First-principles data

A neutral indium vacancy (V_{In}) (site 2 of 2) in ScInO3 in R3 (40-site supercell, all Δμ = 0 relative to the elemental phases) was studied in AM05 (remark: doubtful: it includes the strain energy of another functional's geometry), where its formation energy equals 7.94 eV.

the CaMg2PBi(11-20) surface in P3m1 (thickness t = 8.9 Å) was studied in DFT (PBEsol), where its surface energy equals 0.66 J/m2.

La3PAs2 in Immm was studied in DFT (PBEsol), where its formation energy equals -1.54 eV/atom.

Hafnium-site tungsten (W_{Hf}) in Hf2NbMo3 in R-3m (1 of 8 replaced) was studied in r2SCAN meta-GGA, where its substitution energy equals 1.32 eV.